DFT results

| Compound | Case | Theory | Remark | Result |
|---|---|---|---|---|
| Ti(HCl)CpNCl2 adsorbed on N/Ti-terminated TiN(100) | - | rev-vdW-DF2 | this method missed its lab check; some starts fell apart, so it may be short-lived | formation energy (against Ti(s), CH4(g), HCl(g), NH3(g) and H2(g)) 0.03 eV |
| CCHCCH(O)CH2CH2CC/Ir(100) | - | RPBE//rev-vdW-DF2 | the same calculation in rev-vdW-DF2 missed its lab check | formation energy (against CH4(g), H2O(g) and H2(g)) 10.27 eV |
| Cu on Si's site near the interface of pseudomorphic Si0.75Ge0.25 on Si(001) | 2.0 Å into the Si0.75Ge0.25 from interface 1, at a site bonded to 4 Si, Fermi level at the VBM of Si0.75Ge0.25, against fcc Cu and Si | DFT (r2SCAN) | one site in one model; not checked against measurements | formation energy (charge 0) 2.26 eV; formation energy (charge -1) 2.34 eV; formation energy (charge -2) 2.86 eV |
| CH3CHOH on the (110) surface of molybdenum precovered with 10.7 CO species per nm² | 1.12 nm² cell | rev-vdW-DF2 | this method missed its lab check on clean surfaces; includes a transfer of charge that depends on the cell, and is probably overstated | formation energy (against CH4(g), H2O(g) and H2(g)) 1.73 eV |
| an N vacancy near the interface of h-BN on monolayer WSe2 | 1.9 Å into the h-BN from interface 1, at a site bonded to 3 B, Fermi level at the VBM of monolayer WSe2, against N2 molecules | HISS | one site in one model; includes a wider rearrangement of the stack; not converged with the cell's size; not checked against measurements | formation energy (charge +1) 6.61 eV; formation energy (charge 0) 8.52 eV |
| Mo substituting for Al near the interface of amorphous Al2O3 on single-layer MoS2 | 2.9 Å into the amorphous Al2O3 from interface 1, at a site bonded to 4 O, Fermi level at the VBM of monolayer MoS2, against bcc Mo and fcc Al | HISS | one site in one model; not converged with the cell's size; a hybrid's energy for a metal is a doubtful reference; not checked against measurements | formation energy (charge +1) 2.07 eV |
| HCO on O/Ru(10-15) at an O precoverage of 8.9 atoms/nm² | 1.35 nm² cell | r2SCAN+rVV10//rev-vdW-DF2 | the same calculation in rev-vdW-DF2 missed its lab check on clean surfaces; the layer rearranges into a higher form than its reference, and a lower one may exist; the search may have missed a lower arrangement of the layer | formation energy (against CH4(g), H2O(g) and H2(g)) 1.74 eV; change in adsorption energy from the clean surface (positive if weaker) 1.09 eV |
| SiH2I adsorbed on Ni-terminated δ-Ni2Si(100) (axes b < a < c) precovered with 22.9 Ni per nm² | 1.05 nm² cell | optB88-vdW//rev-vdW-DF2 | the same calculation in rev-vdW-DF2 missed its lab check on clean surfaces; an adsorbed state may be short-lived | formation energy (against SiH4(g), HI(g) and H2(g)) -3.21 eV |
| oxygen interstitial (O_i) in the vicinity of the SiO2–4H-SiC(1-100) interface | 0.0 Å into the 4H-SiC from interface 2, bonded to 2 Si at charge +1, bonded to 2 Si at charge -2, Fermi level at the VBM of 4H-SiC, against O2 molecules | hybrid DFT (HSE06) | one site in one model; its rebonding leaves an atom further out short of a bond; its depth differs with its charge; not checked against measurements | formation energy (charge -1) 2.93 eV |
| H interstitial near the interface of fully strained In0.5Ga0.5As on InP(001) | 3.4 Å into the InP from interface 1, bonded to 1 P at charge +1, bonded to 1 In at charge -1, Fermi level at the VBM of In0.5Ga0.5As, against H2 molecules | HISS | one site in one model; its depth differs with its charge; not checked against measurements | formation energy (charge +1) 0.42 eV; formation energy (charge -1) 2.49 eV |
| NH2NH adsorbed on Rh(111) precovered with 9.9 CO per nm² | 1.01 nm² cell | optB88-vdW//rev-vdW-DF2 | the same calculation in rev-vdW-DF2 missed its lab check on clean surfaces | formation energy (against NH3(g) and H2(g)) 0.51 eV; change in adsorption energy from the clean surface (positive if weaker) 0.03 eV |
| CH3C(CH)CH3 adsorbed on Al-terminated D023-ZrAl3(110) | - | r2SCAN+rVV10//rev-vdW-DF2 | the same calculation in rev-vdW-DF2 missed its lab check | formation energy (against CH4(g) and H2(g)) 3.11 eV |
| SiH3SiHSiH3 on N(CH3)2-precovered (4.0 nm⁻²) Si-terminated tetragonal WSi2(112) | 1.24 nm² cell | r2SCAN+rVV10//rev-vdW-DF2 | the same calculation in rev-vdW-DF2 missed its lab check on clean surfaces | formation energy (against SiH4(g) and H2(g)) -0.17 eV; change in adsorption energy from the clean surface (positive if weaker) 0.98 eV |
| atomic hydrogen adsorbed on the Si-terminated (111) surface of NiSi2 with 8.7 preadsorbed chlorine atoms per nm² | 1.15 nm² cell | r2SCAN+rVV10//rev-vdW-DF2 | the same calculation in rev-vdW-DF2 missed its lab check on clean surfaces; the surface itself rearranges | formation energy (against H2(g)) -0.14 eV; change in adsorption energy from the clean surface (positive if weaker) 0.28 eV |
| CH3CHCHC* on Al-terminated Ni2Al3(10-11) | - | RPBE//rev-vdW-DF2 | the same calculation in rev-vdW-DF2 missed its lab check | formation energy (against CH4(g) and H2(g)) 4.17 eV |
| O2 interstitial in amorphous In-Ga oxide with a cation ratio of In:Ga = 3:1 | at a site beside a void where it rests at charge 0 as a triplet O2 molecule, with O bonded to In at 2.36 Å, and O bonded to In at 2.50 Å, Fermi level at the conduction band minimum, against O2 gas | DD-PBE0 | a learned potential made the glass; not checked against measurements, and a related check on crystals missed; without dispersion; one site in one model; includes a lasting rearrangement of the glass | formation energy (charge -1) 0.00 eV; formation energy (charge -2) -0.60 eV |